When orthorhombic Ag2AsS3 in Imm2, orthorhombic is calculated with DFT-HSE06 (remark: doubtful), the density of states within about 0.2 eV of the Fermi level is 0.097 states/eV per atom.
We ran DFT-HSE06 on the (0001) surface of Rh2Pt in P-3m1 (13.2 Å film) and found that its work function is 5.05 eV.
We ran DFT-PBEsol on the (11-20) face of trigonal MgCd2ZnSe4 (magnesium cadmium zinc selenide) in P3m1, trigonal (6.3 Å thick film) and found that its electron affinity is 3.85 eV.
When rhombohedral ordered Zr0.75Ti0.25Se2 in R-3m, rhombohedral is calculated with r2SCAN+D3(BJ), the energy of formation is -1.48 eV/atom.
When tetragonal intermetallic Mn4Co3Ni in I4/mmm, tetragonal is calculated with PET-OMat-S (machine-learned potential), the volume is 11.8 Å³/atom.
We ran DFT-r2SCAN on Se substituting for S (next to 1 Ga and 3 Rh) in Rh5GaS8 in F222 (1 in 16) and found that its substitution energy is 0.38 eV.
We ran DFT-r2SCAN on a substitutional Re impurity at the Si site in davemaoite (CaO3Si) in Pm-3m, cubic (1 out of 8) and found that its lattice constant a is 3.626 Å, its mean distance from the doped site to its 6 nearest neighbours is 1.948 Å and its change in volume per atom is 4.711 %.
When a free-standing 2D crystal of trigonal ordered GaSe0.5S0.5 in P-3m1, trigonal (3-layer stack) is calculated with r2SCAN+D3(BJ) (remark: doubtful), the electron affinity is 3.63 eV.
We ran HSE12 on tetragonal Ta2Si (tantalum silicide) in I4/mcm, tetragonal and found that its density of states within about 0.4 eV of the Fermi level is 0.377 states/eV per atom.
We ran DFT-HSE06 on rhombohedral intermetallic Fe4Co3(0001) surface in R-3m, rhombohedral (17.0 Å thick film) (remark: doubtful) and found that its density of states within about 0.2 eV of the Fermi level is 0.262 states/eV per atom and its spin polarisation near the Fermi level is -10.81 %.
We ran DFT-PBEsol on monoclinic La3Pt2Si4 (lanthanum platinum silicide) in C2/m, monoclinic (remark: without LO-TO splitting) and found that its top optical phonon is 388 cm-1.
When monoclinic La2SSe5Yb2 in Cm, monoclinic is calculated with DFT-r2SCAN, the bulk modulus is 69 GPa.